{"formula": "HfNb3C2N2", "sg": "Cm, No. 8", "xc": "PBEsol", "lowest ω_opt(Γ) (< 0 if imaginary) [cm^-1]": 153.8}
{"formula": "ordered Mg0.2Zn0.8Se0.8Te0.2", "sg": "Cm, No. 8", "xc": "PBEsol", "lowest ω_opt(Γ) (< 0 if imaginary) [cm^-1]": 50.68}
{"formula": "VCr2Pt8", "sg": "Immm, No. 71", "xc": "PBEsol", "lowest ω_opt(Γ) (< 0 if imaginary) [cm^-1]": 64.45}
{"formula": "PtSbAs", "sg": "P213, No. 198", "xc": "PET-MAD-S 1.6 (machine-learned potential)", "lowest ω_opt(Γ) (< 0 if imaginary) [cm^-1]": 79.57}
{"formula": "Zr3TaC2N2", "sg": "R-3m", "xc": "PET-OMAD-S (machine-learned potential)", "lowest ω_opt(Γ) (< 0 if imaginary) [cm^-1]": 110.5}
{"formula": "Fe3Co3Ni", "sg": "R3m, No. 160", "xc": "MEAM (force field)", "lowest ω_opt(Γ) (< 0 if imaginary) [cm^-1]": 55.80}
{"formula": "CdSbO2F", "sg": "P21/m, No. 11", "xc": "rVV10", "lowest ω_opt(Γ) (< 0 if imaginary) [cm^-1]": -35.76}
{"formula": "CoPt2Cu", "sg": "I4/mmm, No. 139", "xc": "PET-OMat-S (machine-learned potential)", "lowest ω_opt(Γ) (< 0 if imaginary) [cm^-1]": 99.21}
{"formula": "Ti2WCu4Al", "sg": "P21/m, No. 11", "xc": "PBEsol", "lowest ω_opt(Γ) (< 0 if imaginary) [cm^-1]": 79.35}
{"formula": "ordered Ga0.75Al0.25P0.25Sb0.75", "sg": "P3m1, No. 156", "xc": "SevenNet-l3i5 (machine-learned potential)", "lowest ω_opt(Γ) (< 0 if imaginary) [cm^-1]": 37.18}
{"formula": "RbLiTeCl6", "sg": "P312, No. 149", "xc": "PBEsol", "lowest ω_opt(Γ) (< 0 if imaginary) [cm^-1]": 42.42}
{"formula": "SrPd2Al", "sg": "P63/mmc", "xc": "PBEsol", "lowest ω_opt(Γ) (< 0 if imaginary) [cm^-1]": 46.02}
{"formula": "Pd3Ni3Ge2Si", "sg": "P-62m", "xc": "PBEsol", "lowest ω_opt(Γ) (< 0 if imaginary) [cm^-1]": 103.2}
{"formula": "Hf8Al", "sg": "I4/mmm, No. 139", "xc": "PBEsol", "lowest ω_opt(Γ) (< 0 if imaginary) [cm^-1]": 77.00}
{"formula": "ordered ZrIn0.5Al0.5", "sg": "I-4m2, No. 119", "xc": "PBEsol", "lowest ω_opt(Γ) (< 0 if imaginary) [cm^-1]": 102.7}
{"formula": "HfZrTiS6", "sg": "Cm, No. 8", "xc": "PET-OMat-S+D3(BJ) (machine-learned potential)", "lowest ω_opt(Γ) (< 0 if imaginary) [cm^-1]": -46.04}
{"formula": "TiMo8", "sg": "C2/m, No. 12", "xc": "MACE-MPA-0 (machine-learned potential)", "lowest ω_opt(Γ) (< 0 if imaginary) [cm^-1]": 163.5}
{"formula": "Sr2Pd3", "sg": "Cmce", "xc": "MACE-MPA-0 (machine-learned potential)", "lowest ω_opt(Γ) (< 0 if imaginary) [cm^-1]": 48.00}
{"formula": "La3MnGa3Ge2", "sg": "P-62m, No. 189", "xc": "PBEsol", "remark": "not the ground state", "lowest ω_opt(Γ) (< 0 if imaginary) [cm^-1]": 78.55}
{"formula": "Ti4CoCu3", "sg": "I4mm, No. 107", "xc": "PET-OMat-S (machine-learned potential)", "lowest ω_opt(Γ) (< 0 if imaginary) [cm^-1]": 68.47}
{"formula": "Hf3RhAu2Al3", "sg": "P-62m, No. 189", "xc": "PBEsol", "lowest ω_opt(Γ) (< 0 if imaginary) [cm^-1]": 94.57}
{"formula": "NbVRu2", "sg": "P4/mmm, No. 123", "xc": "PBEsol", "lowest ω_opt(Γ) (< 0 if imaginary) [cm^-1]": 121.7}
{"formula": "LaTi2Ga4", "sg": "I4/mmm, No. 139", "xc": "PET-MAD-S 1.6 (machine-learned potential)", "lowest ω_opt(Γ) (< 0 if imaginary) [cm^-1]": 107.2}
{"formula": "Sc5RhGa4", "sg": "P4/mmm, No. 123", "xc": "PET-OMat-S (machine-learned potential)", "lowest ω_opt(Γ) (< 0 if imaginary) [cm^-1]": 62.77}